crystal  case  method  saddle-point distance R(P···In) of the bond formed in the reaction [angstrom]  saddle-point distance R(H···P) of the bond formed in the reaction [angstrom]  TS bond length of the scissile P-H bond [angstrom]  imaginary wavenumber of the transition state (lower limit) [cm^-1]
pristine (110) facet of InP  reaction PH2C(CH3)3(g) → PHC(CH3)3* + H* (dissociative adsorption; PHC(CH3)3 goes to the In atom and H to the P atom) at two top atoms that face each other across a trough (bare In and bare P), simulation cell of area 1.47 nm²  r2SCAN+rVV10  2.58  1.58  1.98  289